First-principles data

crystal; space group; system; method; remark; result; measured
ordered Ga0.875Al0.125P; R3m, rhombohedral; -; PET-OMAD-S (machine-learned potential); -; "mean phonon thermal conductivity κph at a temperature of 300 K 49.41 W/m-K; 300 K lattice thermal conductivity (LTC) transverse to the c axis 55.77 W/m-K; lattice thermal conductivity parallel to c (300 K) 36.70 W/m-K; orientation-averaged phonon thermal conductivity at 300 K for isotopically pure material 52.06 W/m-K"; -
LiGaSe2; I-42d; -; r2SCAN meta-GGA; doubtful: two programs disagree under PBEsol; "mean phonon thermal conductivity κph at a temperature of 300 K 10.33 W/m-K; 300 K lattice thermal conductivity (LTC) transverse to the c axis 8.921 W/m-K; lattice thermal conductivity parallel to c (300 K) 13.14 W/m-K; orientation-averaged phonon thermal conductivity at 300 K for isotopically pure material 10.73 W/m-K"; -
chalcopyrite-type CuPN2; -; -; DFT (PBEsol); doubtful: two programs disagree under PBEsol; "mean phonon thermal conductivity κph at a temperature of 300 K 15.61 W/m-K; 300 K lattice thermal conductivity (LTC) transverse to the c axis 14.21 W/m-K; orientation-averaged phonon thermal conductivity at 300 K for isotopically pure material 15.68 W/m-K"; -
B3As2Sb; I-4m2, tetragonal; under an applied pressure of 10 GPa; PET-OMat-S (machine-learned potential); -; "mean phonon thermal conductivity κph at a temperature of 300 K 303.5 W/m-K; 300 K lattice thermal conductivity (LTC) transverse to the c axis 364.2 W/m-K; orientation-averaged phonon thermal conductivity at 300 K for isotopically pure material 350.8 W/m-K"; -
alpha-GeTe; -; under an applied pressure of 0.5 GPa; PET-MAD-S 1.6 (machine-learned potential); -; "mean phonon thermal conductivity κph at a temperature of 300 K 4.814 W/m-K; 300 K lattice thermal conductivity (LTC) transverse to the c axis 5.559 W/m-K; lattice thermal conductivity parallel to c (300 K) 3.323 W/m-K; orientation-averaged phonon thermal conductivity at 300 K for isotopically pure material 4.997 W/m-K"; GeTe (R3m) at ambient pressure: thermal conductivity = 2.04 W/(m K) (lattice part), thermal conductivity = 7 W/(m K) (300 K)
ordered Cd0.6Mg0.4S0.2Te0.8; R3m, rhombohedral; -; r2SCAN meta-GGA; doubtful; "mean phonon thermal conductivity κph at a temperature of 300 K 3.484 W/m-K; 300 K lattice thermal conductivity (LTC) transverse to the c axis 3.919 W/m-K; lattice thermal conductivity parallel to c (300 K) 2.615 W/m-K; orientation-averaged phonon thermal conductivity at 300 K for isotopically pure material 3.543 W/m-K"; -
ScAl3N4; P3m1; +1% biaxial strain in the (0001) plane; PET-MAD-S 1.6 (machine-learned potential); -; "mean phonon thermal conductivity κph at a temperature of 300 K 81.45 W/m-K; 300 K lattice thermal conductivity (LTC) transverse to the c axis 102.0 W/m-K; lattice thermal conductivity parallel to c (300 K) 40.42 W/m-K; orientation-averaged phonon thermal conductivity at 300 K for isotopically pure material 81.50 W/m-K"; -
Al2SbAs; P-4m2; -; r2SCAN meta-GGA; -; "mean phonon thermal conductivity κph at a temperature of 300 K 53.45 W/m-K; 300 K lattice thermal conductivity (LTC) transverse to the c axis 55.01 W/m-K; lattice thermal conductivity parallel to c (300 K) 50.33 W/m-K; orientation-averaged phonon thermal conductivity at 300 K for isotopically pure material 54.87 W/m-K"; -